First-principles data

| formula | space group | theory | theoretical minimum vertical gap between the valence and conduction bands [eV] | theoretical band gap in the presence of spin-orbit coupling [eV] |
|---|---|---|---|---|
| orthorhombic C₃H₅N₃O₂ | #33 | DFT-HSE06 | 6.05 | 5.85 |